DFT results

With rev-vdW-DF2//r²SCAN+rVV10, we obtain for the reaction HfCp(NMe2)3 → C11H22HfN3* + H* (by C-H scission; HfCp(NMe2)3 = (cyclopentadienyl)tris(dimethylamido)hafnium) at a full inhibitor layer of acetic acid (bound by AcOH → C2H3O2* + ½ H2; 6.7 per nm²), less one molecule per cell, on bare Cu(111) (1.48 nm² cell) (remark: not checked against measurements; a product has no bond to the surface, and might desorb) a ΔE, separated reactants → adsorbed products of 0.37 eV.
Calculations on the reaction [C2H6N]* + Ru(EtCp)(dmpd) → dmpd* + [C2H6N]Ru(EtCp)* (Ru(EtCp)(dmpd) = (2,4-dimethylpentadienyl)(ethylcyclopentadienyl)ruthenium) at a full inhibitor layer of bis(dimethylamino)dimethylsilane (bound by SiMe2(NMe2)2 → SiC4H12N* + C2H6N*; 1.1 per nm²), less one molecule per cell, on clean TiN (100) facet (in-plane cell area 1.78 nm²) with rev-vdW-DF2//r²SCAN+rVV10 (remark: not checked against measurements; a structure isn't fully relaxed; its electronic state is in doubt; other bonds change too) yield a ΔE, separated reactants → adsorbed products of 0.70 eV.
Calculations on the reaction Al(N(CH3)2)3* → Al(N(CH3)2)2* + N(CH3)2* on Al-terminated γ-TiAl(110) with RPBE//rev-vdW-DF2 (remark: this method puts whole depositions too far uphill) yield a ΔE of reaction with adsorbates at infinite separation of -0.44 eV.
Calculations on CHCC(ads) → CH(ads) + C2(ads) on CoSi₂(111) with Si termination with RPBE//rev-vdW-DF2 (remark: not checked against measurements) yield a ΔE of reaction with adsorbates at infinite separation of 0.93 eV.
Calculations on Ni(CH₂CHCH₂)(CH₂CHCH)(ads) → Ni(CH₂CHCH₂)(ads) + CH₂CHCH(ads) on NiSi₂(111) with Si termination with rev-vdW-DF2 (remark: this method puts whole depositions too far uphill) yield a ΔE of reaction with adsorbates at infinite separation of -0.49 eV.
Calculations on the elementary step *MoO₂Br₂ + *AlH₂ → *AlH₂Br + *MoO₂Br on the Mo(110) surface with optB88-vdW//rev-vdW-DF2 (remark: this method puts whole depositions too far uphill) yield a ΔE of reaction with adsorbates at infinite separation of 0.15 eV.
With r²SCAN+rVV10//rev-vdW-DF2, we obtain for the reaction cyclo[CH(SiH)CHCHCHCH]* → cyclo[CH(Si)CHCHCHCH]* + H* on Si-terminated ZrSi2(021) (axes c < a < b) (remark: not checked against measurements) a ΔE of reaction with adsorbates at infinite separation of -0.47 eV.
Calculations on the reaction Al(Cp)* → Al* + (Cp)* on Al/Rh-terminated RhAl(110) with RPBE//rev-vdW-DF2 (remark: this method puts whole depositions too far uphill) yield a ΔE of reaction with adsorbates at infinite separation of 1.34 eV.
With rev-vdW-DF2, we obtain for the reaction Rh(Me-amd)* → Rh* + Me-amd* on Rh(111) (Me-amd: N,N'-dimethylacetamidinate) (remark: this method puts whole depositions too far uphill) a ΔE of reaction with adsorbates at infinite separation of 0.04 eV.
With optB88-vdW//rev-vdW-DF2, we obtain for the reaction Co(acac)* → Co* + acac* on Co/Si-terminated CoSi(100) (acac: acetylacetonate) (remark: this method puts whole depositions too far uphill) a ΔE of reaction with adsorbates at infinite separation of 0.50 eV.
Calculations on the reaction Me-amd* + O* → CH3NC(CH3)NCH2* + OH* on Ru(10-11) (Me-amd: N,N'-dimethylacetamidinate) with r²SCAN+rVV10//rev-vdW-DF2 (remark: not checked against measurements) yield a ΔE of reaction with adsorbates at infinite separation of 0.24 eV.
With r²SCAN+rVV10//rev-vdW-DF2, we obtain for hydrogen transfer from adsorbed Ta(NH₃)Cl to the N-terminated ε-TaN(101̄1) surface to form adsorbed Ta(NH₂)Cl (remark: this method puts whole depositions too far uphill) a ΔE of reaction with adsorbates at infinite separation of -1.64 eV.
Calculations on the reaction CH3* + H* → CH4(g) (recombinative desorption) at two neighbouring rebonded atoms at a step's foot (Si-CH3 and Ge-H) on otherwise Cl-passivated Si(001)-2×1 surface with rebonded SB steps (in-plane supercell area 4.73 nm²) with HSE06-D3(BJ)//r²SCAN+rVV10 (remark: not checked against measurements) yield an overall reaction energy, products separated of 1.90 eV, an energy change of reaction up to the adsorbed products of 1.67 eV and a desorption energy E_des (gaseous product) of 0.23 eV.
With r²SCAN+rVV10//rev-vdW-DF2, we obtain for CHNH₂* dissociation to CNH₂* + H* at the (111) surface of nickel (remark: not checked against measurements) a ΔE of reaction with adsorbates at infinite separation of -0.58 eV.
With ωB97M-V//r²SCAN+rVV10, we obtain for the reaction C2H3O2* + H2 → AcOH + H* at a full inhibitor layer of acetic acid (bound by AcOH + OH* → C2H3O2* + H2O; 6.7 per nm²) on a-HfO₂ with an OH site density of 6.7 sites/nm² (in-plane cell area 1.19 nm²) (remark: r2SCAN+rVV10 missed its lab check on layers' densities and losses; one patch of a glass that a learned potential made) a ΔE, separated reactants → adsorbed products of 1.90 eV, an overall energy change of reaction from isolated reactants to isolated products of 2.61 eV and a desorption energy E_des of the gas-phase product of 0.71 eV.
Calculations on the etch step (*Ge)GeCl3 → *GeCl + GeCl2(g) (GeCl2 leaving; once the site has reacted with 2 HCl) on Ge(111) terminated with one Cl per outermost Ge atom (1.25 nm² slab cell) with HSE06-D3(BJ)//r²SCAN+rVV10 with a ωB97M-V cluster correction (remark: r2SCAN+rVV10 missed its lab check on desorption; includes the strain of a crowded layer) yield an energy of reaction with the products at infinite separation of -0.14 eV and a desorption energy of the product molecule of 0.42 eV.